First-principles data

When ordered MgSe0.4Te0.6 [I-4m2, no. 119] is calculated with RPBE, the theoretical band gap is 2.18 eV.
When sulvanite-type Cu3TaSe4 [P-43m, no. 215] is calculated with PBE, the volume is 23.6 Å³/atom.